First-principles data

When As5 B3 In5 Sb3 in No. 160 is calculated with PET-OMAD-S (machine-learned potential), the lowest zone-center optical phonon frequency (negative if imaginary) is 16.46 cm-1.
We ran Stillinger-Weber (force field) on CdHgSeTe in Pmm2 and found that its lowest zone-center optical phonon frequency (negative if imaginary) is 71.47 cm-1.
We ran MEAM (force field) on Co1 Fe1 Mn2 in No. 44 and found that its lowest zone-center optical phonon frequency (negative if imaginary) is 89.24 cm-1.
When As1 Ni2 Pd1 Te1 in No. 11 is calculated with SevenNet-0 (machine-learned potential), the lowest zone-center optical phonon frequency (negative if imaginary) is 41.85 cm-1.
We ran PBEsol on Al1 Au5 P1 in No. 123 and found that its lowest zone-center optical phonon frequency (negative if imaginary) is 38.89 cm-1.
When Ag1 Pd2 Sr2 in No. 71 is calculated with HSE06, the lowest zone-center optical phonon frequency (negative if imaginary) is 69.71 cm-1.
We ran PBEsol on Hg1 Pd5 in No. 12 and found that its lowest zone-center optical phonon frequency (negative if imaginary) is 88.81 cm-1.
We ran PBEsol on Au1 Sb2 in No. 225 (lattice parameters set to AuAl2 values) and found that its lowest zone-center optical phonon frequency (negative if imaginary) is 188.8 cm-1.
We ran PET-OMat-S (machine-learned potential) on FeNiPt2 in P-1 and found that its lowest zone-center optical phonon frequency (negative if imaginary) is 77.52 cm-1.
We ran PBEsol on Cl6 Cs1 Hg1 In1 in No. 149 and found that its lowest zone-center optical phonon frequency (negative if imaginary) is 35.39 cm-1, its average high-frequency dielectric constant is 2.955 and its n∞ (orientational average) is 1.719.
When Pu1 Si2 in No. 191 is calculated with PBEsol (remark: not the ground state), the lowest zone-center optical phonon frequency (negative if imaginary) is 120.2 cm-1.
We ran LDA on Br1 C1 N1 in No. 129 (at 1.5 GPa) and found that its lowest zone-center optical phonon frequency (negative if imaginary) is 84.12 cm-1.